strontium tantalum oxide (SrTaO3) (Pnma, orthorhombic); HSE06; calculated band gap Eg: 0.00 eV
cesium cerium holmium selenide (Cs2CeHo2Se6) (C2/m, monoclinic); HSE06 (remark: 4f levels left out); calculated band gap Eg: 2.07 eV
gallium monoiodide (I4/mmm, tetragonal); HSE06; calculated band gap Eg: 1.45 eV
NbLa3O4Se2F2 (Pnma, orthorhombic); HSE06; calculated band gap Eg: 2.66 eV